First-principles data

Compound  Space group  System  Functional  Remark  Result
hexagonal V$_{4}$SnO$_{2}$Se  P-6m2  -  PBEsol+DMFT  -  long-time d-shell moment in the paramagnet (maximum over sites) 0.310 μ_B; maximum short-time (τ = 0) d-shell moment 1.834 μ_B; quasiparticle mass renormalization 1.403
trigonal V$_{2}$S$_{3}$Te  P3m1  -  r²SCAN+rVV10  without LO-TO splitting  maximum zone-center phonon frequency (no LO-TO splitting) 373 1/cm
TaHfSi  Fmmm  on the lattice of TaNbSi  DFT (PBEsol)  -  electrical resistivity at 300 K 21.9 μΩ-cm
orthorhombic Mg$_{2}$CdTe$_{2}$Se  Cmc2$_{1}$  -  WC  -  electron effective mass m* 0.15 m_e